Calculated properties

With r²SCAN, we obtain for a Ga atom (bonded to 4 O; 3.36 Å from the defect) at an O vacancy with one H 2.3 Å away (charge -1; as H on metal; the missing O was bonded to 1 In, 1 Ga and 1 Zn; the metals nearest to the vacant site are Ga at 1.6 Å, In at 1.8 Å, Zn at 2.6 Å, Zn at 2.9 Å and Ga at 3.4 Å) in non-crystalline In–Ga–Zn oxide with [In]:[Ga]:[Zn] = 2:1:1 (remark: not checked against measurements; a learned potential made the glass; metals trap two of the electrons, and in HSE06 such forms are almost never as stable as charge +1; without the cell's charged background, about 0.2 eV higher per unit of positive charge; with the core hole its sign may differ) a ΔE_B(Ga 1s, initial state) with respect to the pristine-film Ga average of 0.12 eV and an initial-state contribution to the Ga 1s binding energy shift, referenced to the same atom with no defect present of 0.04 eV.
Calculations on a Ga atom (bonded to 4 O; 3.98 Å from the defect) at interstitial H (charge +1; as a hydroxyl; nearest metals Zn at 2.5 Å, Ga at 2.5 Å, Ga at 2.6 Å, Zn at 2.6 Å and Ga at 2.7 Å) in non-crystalline In–Ga–Zn oxide with [In]:[Ga]:[Zn] = 1:4:1 with r²SCAN (remark: not checked against measurements; a learned potential made the glass; without the cell's charged background, about 0.2 eV higher per unit of positive charge; with the core hole its sign may differ) yield a ΔE_B(Ga 1s, initial state) with respect to the pristine-film Ga average of 0.41 eV and an initial-state contribution to the Ga 1s binding energy shift, referenced to the same atom with no defect present of 0.14 eV.
With r²SCAN, we obtain for a Ga atom (bonded to 6 O; to 5 O without the defect; 3.04 Å from the defect) at an O vacancy (charge +2; the missing O was bonded to 1 In and 2 Ga; nearest metals Ga at 1.7 Å, Ga at 2.0 Å, In at 2.5 Å, Ga at 3.0 Å and Ga at 3.0 Å) in a-In-Ga-O (cation ratio In:Ga = 1:2) (remark: not checked against measurements; a learned potential made the glass; without the cell's charged background, about 0.2 eV higher per unit of positive charge; with the core hole its sign may differ) a ΔE_B(Ga 1s, initial state) with respect to the pristine-film Ga average of -0.20 eV and an initial-state contribution to the Ga 1s binding energy shift, referenced to the same atom with no defect present of -0.22 eV.
Calculations on a Ga atom (bonded to 4 O; 3.91 Å from the defect) at an O vacancy (charge +2; the missing O was bonded to 3 Ga; nearest metals Ga at 1.9 Å, Ga at 2.8 Å, Ga at 2.9 Å, Ga at 3.1 Å and Ga at 3.6 Å) in a-Ga-Zn-O (cation ratio Ga:Zn = 5:1) with r²SCAN (remark: not checked against measurements; a learned potential made the glass; includes a lasting rearrangement of the glass; without the cell's charged background, about 0.2 eV higher per unit of positive charge; with the core hole its sign may differ) yield a ΔE_B(Ga 1s, initial state) with respect to the pristine-film Ga average of -0.12 eV and an initial-state contribution to the Ga 1s binding energy shift, referenced to the same atom with no defect present of -0.12 eV.
With r²SCAN, we obtain for a Ga atom (bonded to 6 O; 3.85 Å from the defect) at interstitial H (charge -1; as H on metal; nearest metals In at 1.8 Å, In at 2.1 Å, In at 2.3 Å, In at 2.8 Å and In at 3.5 Å) in a-In-Ga-O (cation ratio In:Ga = 3:1) (remark: not checked against measurements; a learned potential made the glass; usually not the lowest form at this charge; without the cell's charged background, about 0.2 eV higher per unit of positive charge; with the core hole its sign may differ) a ΔE_B(Ga 1s, initial state) with respect to the pristine-film Ga average of -0.08 eV and an initial-state contribution to the Ga 1s binding energy shift, referenced to the same atom with no defect present of 0.01 eV.
Calculations on a Ga atom (bonded to 5 O; 3.98 Å from the defect) at interstitial H (charge -1; as H on metal; nearest metals Ga at 1.5 Å, Ga at 2.7 Å, Ga at 2.9 Å, In at 3.2 Å and Ga at 3.3 Å) in a-In-Ga-O (cation ratio In:Ga = 1:5) with r²SCAN (remark: not checked against measurements; a learned potential made the glass; usually not the lowest form at this charge; includes a lasting rearrangement of the glass; without the cell's charged background, about 0.2 eV higher per unit of positive charge; with the core hole its sign may differ) yield a ΔE_B(Ga 1s, initial state) with respect to the pristine-film Ga average of -0.34 eV and an initial-state contribution to the Ga 1s binding energy shift, referenced to the same atom with no defect present of -0.02 eV.
Calculations on a Ga atom (bonded to 4 O; 3.68 Å from the defect) at interstitial H (charge +1; as a hydroxyl; nearest metals Ga at 2.4 Å, Ga at 2.6 Å, Zn at 2.6 Å, Ga at 2.6 Å and Zn at 3.2 Å) in a-Ga-Zn-O (cation ratio Ga:Zn = 2:1) with r²SCAN (remark: not checked against measurements; a learned potential made the glass; without the cell's charged background, about 0.2 eV higher per unit of positive charge; with the core hole its sign may differ) yield a ΔE_B(Ga 1s, initial state) with respect to the pristine-film Ga average of 0.13 eV and an initial-state contribution to the Ga 1s binding energy shift, referenced to the same atom with no defect present of 0.20 eV.
With r²SCAN, we obtain for a Ga atom (bonded to 4 O; 3.80 Å from the defect) at an O vacancy holding one H (charge +1; as H on metal; the missing O was bonded to 1 Ga and 2 Zn; nearest metals Zn at 1.6 Å, Zn at 1.9 Å, Ga at 2.8 Å, Ga at 3.2 Å and Ga at 3.4 Å) in a-Ga-Zn-O (cation ratio Ga:Zn = 1:1) (remark: not checked against measurements; a learned potential made the glass; includes a lasting rearrangement of the glass; without the cell's charged background, about 0.2 eV higher per unit of positive charge; with the core hole its sign may differ) a ΔE_B(Ga 1s, initial state) with respect to the pristine-film Ga average of 0.39 eV and an initial-state contribution to the Ga 1s binding energy shift, referenced to the same atom with no defect present of -0.03 eV.
With r²SCAN, we obtain for a Ga atom (bonded to 4 O; 3.12 Å from the defect) at an O vacancy with one H 3.5 Å away (charge -1; as H on metal; the missing O was bonded to 1 Ga and 3 Zn; the metals nearest to the vacant site are Zn at 1.5 Å, Ga at 1.7 Å, Zn at 2.0 Å, In at 3.3 Å and Ga at 3.5 Å) in amorphous In-Ga-Zn oxide (In:Ga:Zn = 3:2:1) (remark: not checked against measurements; a learned potential made the glass; metals trap two of the electrons, and in HSE06 such forms are almost never as stable as charge +1; without the cell's charged background, about 0.2 eV higher per unit of positive charge; with the core hole its sign may differ) a ΔE_B(Ga 1s, initial state) with respect to the pristine-film Ga average of -0.49 eV and an initial-state contribution to the Ga 1s binding energy shift, referenced to the same atom with no defect present of -0.21 eV.
With r²SCAN, we obtain for a Ga atom (bonded to 4 O; 2.75 Å from the defect) at an O vacancy holding two H (charge 0; as two H on metals; the missing O was bonded to 2 In and 2 Zn; nearest metals In at 2.0 Å, Zn at 2.0 Å, Zn at 2.2 Å, In at 2.7 Å and Ga at 3.3 Å) in a-InGaZnO4 (cooling rate 3 K/ps) (remark: not checked against measurements; a learned potential made the glass; with the core hole its sign may differ) a ΔE_B(Ga 1s, initial state) with respect to the pristine-film Ga average of 0.18 eV and an initial-state contribution to the Ga 1s binding energy shift, referenced to the same atom with no defect present of -0.04 eV.
With r²SCAN, we obtain for a Ga atom (bonded to 4 O; 2.68 Å from the defect) at an O vacancy holding one H (charge +1; as H on metal; the missing O was bonded to 3 In and 1 Ga; nearest metals In at 2.3 Å, In at 2.4 Å, Ga at 2.4 Å, In at 2.5 Å and Ga at 2.8 Å) in non-crystalline In–Ga–Zn oxide with [In]:[Ga]:[Zn] = 2:3:1 (remark: not checked against measurements; a learned potential made the glass; without the cell's charged background, about 0.2 eV higher per unit of positive charge; with the core hole its sign may differ) a ΔE_B(Ga 1s, initial state) with respect to the pristine-film Ga average of -0.09 eV and an initial-state contribution to the Ga 1s binding energy shift, referenced to the same atom with no defect present of 0.16 eV.
With r²SCAN, we obtain for a Ga atom (bonded to 5 O; to 4 O without the defect; 3.93 Å from the defect) at an O vacancy holding one H (charge -1; as H on metal; the missing O was bonded to 1 In and 2 Ga; nearest metals Ga at 2.0 Å, Ga at 2.2 Å, In at 2.3 Å, In at 2.8 Å and In at 3.5 Å) in a-In-Ga-O (cation ratio In:Ga = 1:1) (remark: not checked against measurements; a learned potential made the glass; metals trap two of the electrons, and in HSE06 such forms are almost never as stable as charge +1; includes a lasting rearrangement of the glass; without the cell's charged background, about 0.2 eV higher per unit of positive charge; with the core hole its sign may differ) a ΔE_B(Ga 1s, initial state) with respect to the pristine-film Ga average of 0.35 eV and an initial-state contribution to the Ga 1s binding energy shift, referenced to the same atom with no defect present of 0.22 eV.